First-principles data

DFT-HSE06 gives a pair made of a substitutional C atom and a substitutional Ga atom in c-silicon (in its lowest form at each charge) a min eig(Pij), elastic dipole tensor, q = -1, EF − E_VBM = 0 (positive for expansion) of -13.6 eV, a median eigenvalue of Pij for q = -1 and EF = Ev (positive = lattice expansion) of -13.6 eV and a most positive principal value of the elastic dipole tensor for charge state -1, Fermi level pinned at the VBM (positive for an expansive defect) of -12.4 eV. DD-r2SCAN gives a pair made of a C interstitial and an interstitial O atom in 4H-silicon carbide (space group P63mc, #186) (in its lowest form at each charge) (remark: not checked against measurements) a lowest principal value of the force dipole tensor at defect charge q = 0 (positive when it dilates the crystal) of 10.1 eV, an intermediate principal elastic dipole component, charge 0 (sign convention: positive = expansive) of 17.0 eV and a maximum eigenvalue of the elastic dipole tensor Pij for q = 0 (positive = expansive) of 51.3 eV. DFT-r2SCAN predicts that a Pt-for-Co substitution in B20 cobalt monosilicide (space group P213, #198) (remark: a doubtful electronic state; not checked against measurements) has a P_min, lowest principal value of the elastic dipole tensor Pij (P > 0 for expansion) of 10.5 eV, a P2, elastic dipole tensor eigenvalue with P1 ≤ P2 ≤ P3 (positive for expansion) of 10.5 eV and a maximum eigenvalue of the elastic dipole tensor Pij (positive = expansive) of 12.6 eV. DFT-HSE06 predicts that a pair made of a C-for-Si substitution and a P-for-Si substitution in beta-silicon nitride (in its lowest form at each charge) (remark: not checked against measurements) has a min eig(Pij), elastic dipole tensor, q = -1, EF − E_VBM = 0 (positive for expansion) of -13.5 eV, a median eigenvalue of Pij for q = -1 and EF = Ev (positive = lattice expansion) of -13.1 eV and a most positive principal value of the elastic dipole tensor for charge state -1, Fermi level pinned at the VBM (positive for an expansive defect) of 0.7 eV. DFT-PBEsol predicts that a pair made of a Zn-for-Ga substitution and a vacant Ga site in wurtzite gallium nitride (in the lowest form on its migration path) (remark: the pair may not be bound; a rival form or path lies close; not checked against measurements) has a min eig(Pij), elastic dipole tensor, q = -4, EF − E_VBM = 0 (positive for expansion) of 4.9 eV, a median eigenvalue of Pij for q = -4 and EF = Ev (positive = lattice expansion) of 4.9 eV and a most positive principal value of the elastic dipole tensor for charge state -4, Fermi level pinned at the VBM (positive for an expansive defect) of 14.8 eV. DFT-HSE06 predicts that a Ge-for-Si substitution in alpha-quartz silica (in its lowest form at each charge) (remark: not checked against measurements) has a lowest principal value of the force dipole tensor at defect charge q = 0 (positive when it dilates the crystal) of -0.4 eV, an intermediate principal elastic dipole component, charge 0 (sign convention: positive = expansive) of 0.0 eV and a maximum eigenvalue of the elastic dipole tensor Pij for q = 0 (positive = expansive) of 1.5 eV. DFT-r2SCAN predicts that an Ir-for-Hf substitution in baddeleyite-type hafnia (in its lowest form at each charge) (remark: the supercell may bias an open shell's anisotropy; not checked against measurements) has a lowest principal value of the force dipole tensor at defect charge q = 0 (positive when it dilates the crystal) of -7.8 eV, an intermediate principal elastic dipole component, charge 0 (sign convention: positive = expansive) of -0.8 eV and a maximum eigenvalue of the elastic dipole tensor Pij for q = 0 (positive = expansive) of 1.6 eV. DFT-HSE06 predicts that Au on Hf's site in HfZrO4 (space group Pc) (an ordered alloy, in its lowest form at each charge) (remark: the supercell may bias an open shell's anisotropy; not checked against measurements) has a lowest principal value of the force dipole tensor at defect charge q = 0 (positive when it dilates the crystal) of -5.1 eV, an intermediate principal elastic dipole component, charge 0 (sign convention: positive = expansive) of 2.7 eV and a maximum eigenvalue of the elastic dipole tensor Pij for q = 0 (positive = expansive) of 7.5 eV. DD-r2SCAN gives a vacant O site in cubic yttria (space group Ia-3, #206) (in its lowest form at each charge) (remark: the supercell may bias an open shell's anisotropy; not checked against measurements) a min eig(Pij), elastic dipole tensor, q = +1, EF − E_VBM = 0 (positive for expansion) of -0.3 eV, a median eigenvalue of Pij for q = +1 and EF = Ev (positive = lattice expansion) of 1.1 eV and a most positive principal value of the elastic dipole tensor for charge state +1, Fermi level pinned at the VBM (positive for an expansive defect) of 1.8 eV. DFT-HSE06 gives a pair made of a F-for-O substitution and a vacant O site in tetragonal germania (in the lowest form on its migration path) (remark: the pair may not be bound; a rival form or path lies close; not checked against measurements) a min eig(Pij), elastic dipole tensor, q = +3, EF − E_VBM = 0 (positive for expansion) of -6.8 eV, a median eigenvalue of Pij for q = +3 and EF = Ev (positive = lattice expansion) of 11.5 eV and a most positive principal value of the elastic dipole tensor for charge state +3, Fermi level pinned at the VBM (positive for an expansive defect) of 26.8 eV. DD-r2SCAN gives interstitial H in cubic Sc2O3 (space group Ia-3) (in its lowest form at each charge) (remark: not checked against measurements) a min eig(Pij), elastic dipole tensor, q = +1, EF − E_VBM = 0 (positive for expansion) of 1.0 eV, a median eigenvalue of Pij for q = +1 and EF = Ev (positive = lattice expansion) of 2.7 eV and a most positive principal value of the elastic dipole tensor for charge state +1, Fermi level pinned at the VBM (positive for an expansive defect) of 5.0 eV. DFT-HSE06 predicts that a pair made of a Zr-for-Al substitution and an interstitial H atom in wurtzite aluminum nitride (space group P63mc, #186) (in its lowest form at each charge) (remark: the pair may not be bound; not checked against measurements) has a min eig(Pij), elastic dipole tensor, q = +2, EF − E_VBM = 0 (positive for expansion) of 9.2 eV, a median eigenvalue of Pij for q = +2 and EF = Ev (positive = lattice expansion) of 9.6 eV and a most positive principal value of the elastic dipole tensor for charge state +2, Fermi level pinned at the VBM (positive for an expansive defect) of 21.5 eV. DD-r2SCAN gives a Ga-for-Al substitution in theta-aluminum oxide (in its lowest form at each charge) (remark: not checked against measurements) a lowest principal value of the force dipole tensor at defect charge q = 0 (positive when it dilates the crystal) of 2.9 eV, an intermediate principal elastic dipole component, charge 0 (sign convention: positive = expansive) of 3.0 eV and a maximum eigenvalue of the elastic dipole tensor Pij for q = 0 (positive = expansive) of 3.5 eV. DFT-HSE06 gives a pair made of a Na-for-Zn substitution and a vacant O site in wurtzite zinc oxide (space group P63mc, #186) (in its lowest form at each charge) (remark: not checked against measurements) a min eig(Pij), elastic dipole tensor, q = +1, EF − E_VBM = 0 (positive for expansion) of 10.6 eV, a median eigenvalue of Pij for q = +1 and EF = Ev (positive = lattice expansion) of 13.2 eV and a most positive principal value of the elastic dipole tensor for charge state +1, Fermi level pinned at the VBM (positive for an expansive defect) of 13.9 eV. DFT-r2SCAN predicts that a Re-for-Cu substitution in khatyrkite (copper dialuminide) (remark: not checked against measurements) has a P_min, lowest principal value of the elastic dipole tensor Pij (P > 0 for expansion) of 4.1 eV, a P2, elastic dipole tensor eigenvalue with P1 ≤ P2 ≤ P3 (positive for expansion) of 5.5 eV and a maximum eigenvalue of the elastic dipole tensor Pij (positive = expansive) of 5.5 eV. DFT-r2SCAN gives interstitial La in bixbyite In2O3 (space group Ia-3) (in the lowest form on its migration path) (remark: not checked against measurements) a min eig(Pij), elastic dipole tensor, q = +3, EF − E_VBM = 0 (positive for expansion) of 23.3 eV, a median eigenvalue of Pij for q = +3 and EF = Ev (positive = lattice expansion) of 23.9 eV and a most positive principal value of the elastic dipole tensor for charge state +3, Fermi level pinned at the VBM (positive for an expansive defect) of 23.9 eV. DFT-r2SCAN predicts that a pair made of a P-on-In antisite defect and a vacant In site in zinc-blende indium phosphide (space group F-43m, #216) (in its lowest form at each charge) has a min eig(Pij), elastic dipole tensor, q = -1, EF − E_VBM = 0 (positive for expansion) of -18.0 eV, a median eigenvalue of Pij for q = -1 and EF = Ev (positive = lattice expansion) of -17.1 eV and a most positive principal value of the elastic dipole tensor for charge state -1, Fermi level pinned at the VBM (positive for an expansive defect) of -13.5 eV. DFT-r2SCAN predicts that a pair made of a Si-for-B substitution and a vacant B site in zinc-blende boron nitride (in the lowest form on its migration path) (remark: not checked against measurements) has a min eig(Pij), elastic dipole tensor, q = -2, EF − E_VBM = 0 (positive for expansion) of 16.8 eV, a median eigenvalue of Pij for q = -2 and EF = Ev (positive = lattice expansion) of 23.6 eV and a most positive principal value of the elastic dipole tensor for charge state -2, Fermi level pinned at the VBM (positive for an expansive defect) of 26.7 eV. DD-r2SCAN gives a Tc-for-Ga substitution in β-gallium(III) oxide (in its lowest form at each charge) (remark: the supercell may bias an open shell's anisotropy; not checked against measurements) a lowest principal value of the force dipole tensor at defect charge q = 0 (positive when it dilates the crystal) of 4.4 eV, an intermediate principal elastic dipole component, charge 0 (sign convention: positive = expansive) of 5.9 eV and a maximum eigenvalue of the elastic dipole tensor Pij for q = 0 (positive = expansive) of 8.6 eV. DFT-HSE06 predicts that a Pt-for-Zr substitution in m-zirconium dioxide (in its lowest form at each charge) (remark: not checked against measurements) has a min eig(Pij), elastic dipole tensor, q = -2, EF − E_VBM = 0 (positive for expansion) of -2.4 eV, a median eigenvalue of Pij for q = -2 and EF = Ev (positive = lattice expansion) of 9.5 eV and a most positive principal value of the elastic dipole tensor for charge state -2, Fermi level pinned at the VBM (positive for an expansive defect) of 13.6 eV. DD-r2SCAN predicts that a substitutional Sb atom in cubic diamond (carbon) (in its lowest form at each charge) has a lowest principal value of the force dipole tensor at defect charge q = 0 (positive when it dilates the crystal) of 39.5 eV, an intermediate principal elastic dipole component, charge 0 (sign convention: positive = expansive) of 58.1 eV and a maximum eigenvalue of the elastic dipole tensor Pij for q = 0 (positive = expansive) of 58.1 eV. DFT-r2SCAN predicts that Al on Ga's site next to interstitial F in InGaZnO4 (space group P2/m) (with its cations ordered, in its lowest form at each charge) (remark: not checked against measurements) has a min eig(Pij), elastic dipole tensor, q = -1, EF − E_VBM = 0 (positive for expansion) of -2.5 eV, a median eigenvalue of Pij for q = -1 and EF = Ev (positive = lattice expansion) of 6.0 eV and a most positive principal value of the elastic dipole tensor for charge state -1, Fermi level pinned at the VBM (positive for an expansive defect) of 11.1 eV. DD-r2SCAN predicts that an interstitial H atom in zinc telluride (ZnTe) (space group F-43m, #216) (in its lowest form at each charge) (remark: not checked against measurements) has a min eig(Pij), elastic dipole tensor, q = +1, EF − E_VBM = 0 (positive for expansion) of 5.1 eV, a median eigenvalue of Pij for q = +1 and EF = Ev (positive = lattice expansion) of 5.1 eV and a most positive principal value of the elastic dipole tensor for charge state +1, Fermi level pinned at the VBM (positive for an expansive defect) of 7.2 eV. RPBE predicts that a vacant Si site in C54 titanium disilicide (space group Fddd, #70) (remark: not checked against measurements) has a P_min, lowest principal value of the elastic dipole tensor Pij (P > 0 for expansion) of -1.8 eV, a P2, elastic dipole tensor eigenvalue with P1 ≤ P2 ≤ P3 (positive for expansion) of -1.2 eV and a maximum eigenvalue of the elastic dipole tensor Pij (positive = expansive) of 1.7 eV. DFT-r2SCAN gives a pair made of a substitutional N atom and an interstitial O atom in germanium-I (in its lowest form at each charge) a min eig(Pij), elastic dipole tensor, q = -1, EF − E_VBM = 0 (positive for expansion) of -12.8 eV, a median eigenvalue of Pij for q = -1 and EF = Ev (positive = lattice expansion) of -4.2 eV and a most positive principal value of the elastic dipole tensor for charge state -1, Fermi level pinned at the VBM (positive for an expansive defect) of 9.1 eV. DD-r2SCAN predicts that Cr on Si's site in Si2N2O (space group Cmc21) (in its lowest form at each charge) (remark: the supercell may bias an open shell's anisotropy; not checked against measurements) has a lowest principal value of the force dipole tensor at defect charge q = 0 (positive when it dilates the crystal) of 2.4 eV, an intermediate principal elastic dipole component, charge 0 (sign convention: positive = expansive) of 5.0 eV and a maximum eigenvalue of the elastic dipole tensor Pij for q = 0 (positive = expansive) of 7.8 eV. DD-r2SCAN gives a Ru-for-Ga substitution in CuAu-I ordered In0.5Ga0.5As (space group P-4m2, #115) (an ordered alloy, in its lowest form at each charge) (remark: not checked against measurements) a min eig(Pij), elastic dipole tensor, q = +1, EF − E_VBM = 0 (positive for expansion) of -2.8 eV, a median eigenvalue of Pij for q = +1 and EF = Ev (positive = lattice expansion) of -0.5 eV and a most positive principal value of the elastic dipole tensor for charge state +1, Fermi level pinned at the VBM (positive for an expansive defect) of -0.5 eV. DFT-PBEsol predicts that a B-for-Si substitution in fluorite-type cobalt disilicide (remark: not checked against measurements) has a P_min, lowest principal value of the elastic dipole tensor Pij (P > 0 for expansion) of -10.6 eV, a P2, elastic dipole tensor eigenvalue with P1 ≤ P2 ≤ P3 (positive for expansion) of -4.9 eV and a maximum eigenvalue of the elastic dipole tensor Pij (positive = expansive) of -4.9 eV. RPBE gives a pair made of a substitutional Ta atom and a monovacancy in aluminum (Al) (space group Fm-3m, #225) (in the lowest form on its migration path) (remark: the same calculation in PBEsol missed its lab check) a P_min, lowest principal value of the elastic dipole tensor Pij (P > 0 for expansion) of -3.7 eV, a P2, elastic dipole tensor eigenvalue with P1 ≤ P2 ≤ P3 (positive for expansion) of -2.4 eV and a maximum eigenvalue of the elastic dipole tensor Pij (positive = expansive) of -2.4 eV. DFT-r2SCAN predicts that an interstitial C atom in hcp ruthenium (space group P63/mmc, #194) (in the lowest form on its migration path) (remark: a rival form or path lies close; the same calculation in PBEsol missed its lab check) has a P_min, lowest principal value of the elastic dipole tensor Pij (P > 0 for expansion) of 16.3 eV, a P2, elastic dipole tensor eigenvalue with P1 ≤ P2 ≤ P3 (positive for expansion) of 16.3 eV and a maximum eigenvalue of the elastic dipole tensor Pij (positive = expansive) of 18.2 eV. DFT-PBEsol predicts that a Cr-for-Al substitution in L12 scandium trialuminide (space group Pm-3m, #221) (remark: not checked against measurements) has a P_min, lowest principal value of the elastic dipole tensor Pij (P > 0 for expansion) of -0.2 eV, a P2, elastic dipole tensor eigenvalue with P1 ≤ P2 ≤ P3 (positive for expansion) of -0.2 eV and a maximum eigenvalue of the elastic dipole tensor Pij (positive = expansive) of 0.4 eV. DFT-r2SCAN predicts that a substitutional Au atom in hcp titanium (remark: the same calculation in PBEsol missed its lab check) has a P_min, lowest principal value of the elastic dipole tensor Pij (P > 0 for expansion) of -2.0 eV, a P2, elastic dipole tensor eigenvalue with P1 ≤ P2 ≤ P3 (positive for expansion) of -2.0 eV and a maximum eigenvalue of the elastic dipole tensor Pij (positive = expansive) of 0.1 eV.